formula & symmetry & case & method & paramagnetic gap from DMFT on the frontier bands [eV] & long-time local moment m$_{z}$ (frontier-band DMFT, PM phase) [Bohr magnetons] & instantaneous local magnetic moment along one axis from DMFT on the frontier bands [Bohr magnetons] \\
\hline
YCrO4 & I41/amd & kelvin: 600 & PBEsol+DMFT on the frontier bands at 600 K, paramagnetic & 2.5 & 1 & 1 \\